formula, space group, case, method, result
Hf₄BN₃ (210), Pm3̄m, "Hf₂N₂-terminated, with Hf₂BN beneath", DFT (r2SCAN), electron work function 2.55 eV
YMn₆Ge₆ (0001), P6/mmm, "terminated by half a plane of Ge, with Ge beneath", DFT (r2SCAN), electron work function 5.01 eV
rock-salt EuS (110), Fm3̄m, "EuS-terminated, with EuS beneath", r²SCAN+rVV10, azimuthally averaged tensile surface stress 0.5 N/m
B₆P, R3̄m, P monovacancy, r²SCAN with HSE06 band edges, zero-phonon line (ZPL) for electron capture at q = 0 1.86 eV; relaxation energy for electron capture in charge state 0 1.21 eV; vertical emission energy for radiative electron capture by the 0 state 0.65 eV; free-to-bound emission linewidth at 300 K (electron capture in charge state 0) 0.61 eV